cubic VCd3 in #221 by HSE06 -> magnetic moment per atom 0.9 μB/atom
tetragonal Ti4NbCo5 in #123 by rMS-RPBEl (remark: doubtful) -> magnetic moment per atom 0.4 μB/atom